Task: estimate the GGA-PBEsol result for GaYCO (P63mc).
Answer: lowest q = 0 optical phonon frequency ν_opt (minus sign if imaginary) 82.64 1/cm, ε_∞ (isotropic average) 7.854, orientationally averaged refractive index in the long-wavelength limit 2.803 and birefringence (n_e − n_o) -0.352

Task: estimate the HSE06 result for Sn2NaAgBr6 (R3).
Answer: formation energy -0.97 eV atom⁻¹

Task: estimate the HISS result for τ-AlMn (+1% uniaxial deformation along [100]).
Answer: electronic DOS in a window of about ±0.2 eV centered on the Fermi energy 0.311 states/eV per atom, degree of spin polarisation around E_F -6.31 % and maximum site-projected spin moment 4.351 Bohr magnetons
When unstrained AlMn (τ, P4/mmm) is measured, the ordered moment is 1.94 μB (for Mn).

Q: What does HSE06 give for IrAgK2Cl6 (P-3m1) (under uniaxial strain of +1% in the [1-100] direction, other dimensions fixed)?
A: The calculated minimum direct band gap is 3.594 eV, the total energy per atom referenced to zero strain is 0.188 meV/atom and the uniaxial tensile stress (negative in compression) is 0.186 GPa.

Task: estimate the WC result for alpha-AlNaO2 (R-3m).
Answer: formation energy -2.61 eV atom⁻¹
In experiments on AlNaO2 (Pna21), the formation enthalpy is -1133 kJ/mol (298 K).

Q: What does r²SCAN give for BiAsTa2O8 (P-1)?
A: The crystal density is 7.944 g/cm3, the average distance from each atom to its closest neighbor is 1.880 angstrom, the a is 5.449 angstrom, the b lattice parameter is 7.664 angstrom, the cell length c is 7.919 angstrom and the mean bond length at the As site for 6-fold coordination is 2.327 angstrom.

Task: estimate the GGA-PBEsol result for Pt3Ru6NbTa2 (C2/m) (at 2 GPa).
Answer: electronic DOS in a window of about ±0.4 eV centered on the Fermi energy 0.722 states/eV per atom

Task: estimate the LDA result for Ca3At2I4 (P-1).
Answer: harmonic mean of the directional hole effective masses 0.530 m₀, shear modulus (VRH average) 8.70 GPa, E_Hill 22.09 GPa, highest Gamma-point phonon wavenumber of the calculated cell 219.2 1/cm, excess enthalpy over a mechanical mixture of P-3m1 CaAt2 and P-3m1 CaI2 0.922 meV/atom and Poisson's ratio (Voigt–Reuss–Hill average) 0.270

Task: estimate the GGA-PBEsol result for SnInPd (F-43m).
Answer: lowest q = 0 optical phonon frequency ν_opt (minus sign if imaginary) 129.0 1/cm

Q: What does B3LYP give for FrCsPb2F6 (Fm-3m) (-1.6% biaxial strain in the (111) plane) (remark: without LO-TO splitting)?
A: The ω_max(Γ) is 412 1/cm.

Q: What does GGA-PBEsol give for Al2BeTe3Se (P1)?
A: The cell volume per atom is 26.6 Å3/atom.

Task: estimate the LDA result for Al5P2AsN2 (I-4m2) (at 1.5 GPa) (remark: without LO-TO splitting).
Answer: ω_max(Γ) 628 1/cm

Task: estimate the SevenNet-l3i5+D3(BJ) (machine-learned potential) result for VF5 (P4/n) (at 1.5 GPa).
Answer: lowest q = 0 optical phonon frequency ν_opt (minus sign if imaginary) 60.14 1/cm

Task: estimate the rVV10 result for Sb4Se4TeS (P2/m) (biaxially strained by -1.5% in the (001) plane, cell otherwise fixed).
Answer: total energy per atom referenced to zero strain 4.426 meV/atom and average in-plane stress (tensile positive) -1.704 GPa

Q: What does HSE06 give for PtCu2 (Cmcm)?
A: The electronic DOS in a window of about ±0.2 eV centered on the Fermi energy is 0.186 states/eV per atom.

Task: estimate the WC result for AlGaMn (P42/mmc).
Answer: electronic DOS in a window of about ±0.2 eV centered on the Fermi energy 0.503 states/eV per atom, degree of spin polarisation around E_F -2.49 % and maximum site-projected spin moment 1.381 Bohr magnetons